Calculated properties

crystal  space group  functional  remark  energy of mixing from NbIr3 and NbPt3 in the Pm-3m structure [meV/atom]
Nb$_{2}$Ir$_{3}$Pt$_{3}$  Fmmm, orthorhombic  LDA (VWN)  doubtful: it includes the strain energy of another functional's geometry  -6.508